Simulation summary

amorphous InGaZnO4 of low density (5.53 g/cm³), Zn atom (with a share of the trapped electrons; neighbours O at 1.84, 2.06 and 2.11 Å; nearest metal In at 2.43 Å; 3.86 Å from the defect) at an O vacancy holding one H (charge -1; as H on metal; the missing O was bonded to 3 In and 1 Ga; nearest metals Ga at 1.9 Å, In at 2.6 Å, In at 2.7 Å, In at 3.1 Å and Ga at 3.2 Å) by LAK on r2SCAN geometries (remark: such values missed their lab check; a learned potential made the glass; metals trap two of the electrons, and in HSE06 such forms are almost never as stable as charge +1; includes a lasting rearrangement of the glass) -> C_Q (e²qQ/h) of ⁶⁷Zn -31.2 MHz, EFG asymmetry parameter η 0.37